First-principles data

Q: What does DFT-r2SCAN give for Ni2VGe [P6_3/mmc, no. 194]?
A: The energy of formation is -0.25 eV/atom.

Q: What does r2SCAN+U give for Ba3Ni2O5 [C2, no. 5]?
A: The calculated least direct gap is 1.67 eV.

Q: What does DFT-r2SCAN give for tricopper silicide [Pmma, no. 51] (spin-unpolarized)?
A: The volume is 11.7 Å³/atom.

Task: estimate the r2SCANh result for BaPbO2 [C2/c, no. 15].
Answer: net moment 0.00 μB/atom

Task: estimate the DFT-r2SCAN result for TaWMn4AlSn [R3m].
Answer: density 9.91 g/cm³, energy above competing phases 107 meV/atom, cohesive energy 4.49 eV/atom and states at Fermi level 0.38 per eV per atom

Q: What does DFT-r2SCAN give for a (0001) slab of Zr2Mn3Ge [P6_3/mmc, no. 194]?
A: The work function is 3.63 eV.

Task: estimate the DFT-r2SCAN result for Ti2Pb [P63/mmc].
Answer: bulk modulus 106 GPa

Q: What does derived from r2SCAN and from AFQMC on cohesion (with the RPA's size correction) give for MgTi(BO3)2 [R-3, no. 148]?
A: The cohesive energy per volume by AFQMC is 0.703 eV/Å³.

Q: What does r2SCAN+U give for CuMgV2O6 [P21/c]?
A: The energy of formation is -2.29 eV/atom.

Task: estimate the r2SCAN+U result for ZrTiVO6 [P2_1/c, no. 14].
Answer: volume 10.5 Å³/atom

Task: estimate the DFT-r2SCAN result for a (10-11) slab of Zr2Nb4Fe7 [R-3m, no. 166].
Answer: work function 3.82 eV

Task: estimate the r2SCAN+rVV10 result for the (01-12) surface of HgTe [P-3m1] (remark: perhaps lowered by a distortion).
Answer: surface energy 0.18 J/m2